formula; case; theory; Ru–Sb nearest-neighbour bond length for charge -2 [Å]; displacement of Ru from the lattice site in charge state -2 [Å]
GaSb (gallium antimonide); Ru_Ga; DD-RSH-CAM; 2.50; 0.25